Simulation summary

Within CCSD(T)//ωB97X-D3(BJ), the gas-phase ion-pair formation e⁻ + ZrOCl → ZrCl⁺ + O⁻ + e⁻ (remark: not checked against measurements; some of this molecule's thresholds have a large triples correction) is found to have a thermodynamic threshold energy at 0 K of 13.17 eV.
Within CCSD(T)//ωB97X-D3(BJ), dissociative electron attachment to gas-phase RhO(OH)2 forming OH⁻ and RhO(OH) (remark: not checked against measurements; some of this molecule's thresholds have a large triples correction) is found to have a thermodynamic threshold energy at 0 K of 1.34 eV.
Within B2GP-PLYP-D3(BJ)//ωB97X-D3(BJ), gas-phase negative ion formation via e⁻ + SiCl3I → SiCl2I⁻ + Cl (remark: not checked against measurements) is found to have a thermodynamic threshold energy at 0 K of 1.47 eV.
Within B2GP-PLYP-D3(BJ)//ωB97X-D3(BJ), the gas-phase dissociative electron attachment e⁻ + AlMe2(CH2Ph) → AlMe(CH2Ph) + CH3⁻ (remark: not checked against measurements) is found to have a thermodynamic threshold energy at 0 K of 3.50 eV.
the gas-phase ion-pair formation e⁻ + PGMEA → CH3OCH2C(CH3)OC(O)CH3⁺ + H⁻ + e⁻ (parent molecule: 1-methoxy-2-propyl acetate) was studied in r²SCAN-D4//ωB97X-D3(BJ) (remark: not checked against measurements), where its thermodynamic threshold energy at 0 K equals 9.46 eV.
Within PBE0-D3(BJ)//ωB97X-D3(BJ), the gas-phase electron-impact dissociative ionization NbF3Cl2 + e⁻ → F⁺ + NbF2Cl2 + 2e⁻ (remark: not checked against measurements) is found to have a thermodynamic threshold energy at 0 K of 22.18 eV.
the gas-phase dissociative electron attachment e⁻ + IrCp(SMe2) → Ir(SMe2) + Cp⁻ was studied in PBE0-D3(BJ)//ωB97X-D3(BJ) (remark: not checked against measurements; a ground state's spin is unsure), where its thermodynamic threshold energy at 0 K equals 1.76 eV.
Within PBE0-D3(BJ)//ωB97X-D3(BJ), the gas-phase dissociative ionization e⁻ + NbCl4(NHMe) → NbCl3(NHMe) + Cl⁺ + 2 e⁻ (remark: not checked against measurements) is found to have a thermodynamic threshold energy at 0 K of 15.98 eV.
the gas-phase dissociative ionization e⁻ + SnF2(NH2)2 → SnF(NH2)2⁺ + F + 2 e⁻ was studied in B2GP-PLYP-D3(BJ)//ωB97X-D3(BJ) (remark: not checked against measurements), where its thermodynamic threshold energy at 0 K equals 12.40 eV.
Within PBE0-D3(BJ)//ωB97X-D3(BJ), the gas-phase dissociative ionization e⁻ + ZrCl2(OtBu) → ZrCl(OtBu)⁺ + Cl + 2 e⁻ (remark: not checked against measurements) is found to have a thermodynamic threshold energy at 0 K of 11.57 eV.
GeH(NH2)⁻ formation through loss of neutral NH2 in DEA to gaseous GeH(NH2)2 was studied in ωB97M-V//ωB97X-D3(BJ) (remark: not checked against measurements), where its thermodynamic threshold energy at 0 K equals 1.69 eV.
Within r²SCAN-D4//ωB97X-D3(BJ), the gas-phase ion-pair formation e⁻ + WCl5(SMe2) → WCl4(SMe2)⁺ + Cl⁻ + e⁻ (remark: not checked against measurements) is found to have a thermodynamic threshold energy at 0 K of 6.53 eV.
the gas-phase dissociative ionization e⁻ + RuMe(CO)2 → RuMe(CO) + CO⁺ + 2 e⁻ was studied in PBE0-D3(BJ)//ωB97X-D3(BJ) (remark: not checked against measurements), where its thermodynamic threshold energy at 0 K equals 15.78 eV.
the Ti(SiH3)3⁺ (rearranged structure) + SiH3⁻ ion-pair channel of electron collisions with Ti(SiH3)4 in the gas phase was studied in r²SCAN-D4//ωB97X-D3(BJ) (remark: not checked against measurements), where its thermodynamic threshold energy at 0 K equals 6.09 eV.
the gas-phase ion-pair formation e⁻ + GeMe3(Me-amd) → GeMe2(Me-amd)⁺ + CH3⁻ + e⁻ (Me-amd: N,N'-dimethylacetamidinato) was studied in ωB97M-V//ωB97X-D3(BJ) (remark: not checked against measurements), where its thermodynamic threshold energy at 0 K equals 7.64 eV.
the gas-phase dissociative ionization e⁻ + SiCl3(OtBu) → SiCl2(OtBu) + Cl⁺ + 2 e⁻ was studied in PBE0-D3(BJ)//ωB97X-D3(BJ) (remark: not checked against measurements), where its thermodynamic threshold energy at 0 K equals 17.65 eV.
the gas-phase dissociative electron attachment e⁻ + SnCl2(NEt2) → SnCl(NEt2)⁻ + Cl was studied in PBE0-D3(BJ)//ωB97X-D3(BJ) (remark: not checked against measurements), where its thermodynamic threshold energy at 0 K equals 1.44 eV.
the gas-phase dissociative ionization e⁻ + IrF(CO)2 → IrF(CO) + CO⁺ + 2 e⁻ was studied in CCSD(T)//ωB97X-D3(BJ) (remark: not checked against measurements; includes a large, rough spin-orbit shift), where its thermodynamic threshold energy at 0 K equals 16.56 eV.
the gas-phase ion-pair formation e⁻ + AlH(NEtMe2) → Al(NEtMe2)⁺ + H⁻ + e⁻ was studied in ωB97M-V//ωB97X-D3(BJ) (remark: not checked against measurements), where its thermodynamic threshold energy at 0 K equals 6.81 eV.
dissociative ionization of gaseous Fe(C4H6)(CO)2 by electron impact to give Fe(C4H6)(CO) + CO⁺ + 2 e⁻ (ligand: butadiene) was studied in r²SCAN-D4//ωB97X-D3(BJ) (remark: not checked against measurements; a ground state's spin is unsure), where its thermodynamic threshold energy at 0 K equals 15.38 eV.
the gas-phase dissociative electron attachment e⁻ + GeClBr3 → GeBr3 + Cl⁻ was studied in ωB97M-V//ωB97X-D3(BJ) (remark: not checked against measurements), where its thermodynamic threshold energy at 0 K equals 0.05 eV.
the gas-phase ion-pair formation e⁻ + GaMe2(OH2) → GaMe(OH2)⁺ + CH3⁻ + e⁻ was studied in r²SCAN-D4//ωB97X-D3(BJ) (remark: not checked against measurements), where its thermodynamic threshold energy at 0 K equals 8.47 eV.
the gas-phase dissociative ionization e⁻ + Mo(cod)(CO) → Mo(cod) + CO⁺ + 2 e⁻ (cod: 1,5-cyclooctadiene) was studied in r²SCAN-D4//ωB97X-D3(BJ) (remark: not checked against measurements), where its thermodynamic threshold energy at 0 K equals 15.51 eV.
Within r²SCAN-D4//ωB97X-D3(BJ), the gas-phase dissociative electron attachment e⁻ + AlH(OtBu) → AlH + OtBu⁻ (remark: not checked against measurements) is found to have a thermodynamic threshold energy at 0 K of 1.95 eV.
Within B2GP-PLYP-D3(BJ)//ωB97X-D3(BJ), the gas-phase dissociative ionization e⁻ + Zr(NH2)3(NMe2) → Zr(NH2)3⁺ + NMe2 + 2 e⁻ (remark: not checked against measurements) is found to have a thermodynamic threshold energy at 0 K of 9.57 eV.
the gas-phase ion-pair formation e⁻ + ZnBrI → ZnI⁺ + Br⁻ + e⁻ was studied in PBE0-D3(BJ)//ωB97X-D3(BJ) (remark: not checked against measurements), where its thermodynamic threshold energy at 0 K equals 8.83 eV.
the gas-phase electron-impact dissociative ionization ZnBrI + e⁻ → I⁺ + ZnBr + 2e⁻ was studied in PBE0-D3(BJ)//ωB97X-D3(BJ) (remark: not checked against measurements), where its thermodynamic threshold energy at 0 K equals 13.57 eV.
Within r²SCAN-D4//ωB97X-D3(BJ), the gas-phase dissociative ionization e⁻ + ZnEt(nPr) → Zn(nPr)⁺ + C2H5 + 2 e⁻ (remark: not checked against measurements) is found to have a thermodynamic threshold energy at 0 K of 9.51 eV.
the gas-phase dissociative electron attachment e⁻ + Hf(OEt)2 → Hf(OEt) + OEt⁻ was studied in B2GP-PLYP-D3(BJ)//ωB97X-D3(BJ) (remark: not checked against measurements), where its thermodynamic threshold energy at 0 K equals 3.69 eV.
the gas-phase dissociative ionization e⁻ + AlO(OH) → AlO + OH⁺ + 2 e⁻ was studied in PBE0-D3(BJ)//ωB97X-D3(BJ) (remark: not checked against measurements), where its thermodynamic threshold energy at 0 K equals 17.53 eV.
Within CCSD(T)//ωB97X-D3(BJ), the gas-phase ion-pair formation e⁻ + tBuCl → CH3CCl(CH2)CH3⁺ (rearranged) + H⁻ + e⁻ (parent molecule: tert-butyl chloride) (remark: not checked against measurements) is found to have a thermodynamic threshold energy at 0 K of 10.68 eV.
Within r²SCAN-D4//ωB97X-D3(BJ), the gas-phase dissociative ionization e⁻ + GaBr3(NHMe2) → GaBr2(NHMe2) + Br⁺ + 2 e⁻ (remark: not checked against measurements) is found to have a thermodynamic threshold energy at 0 K of 15.65 eV.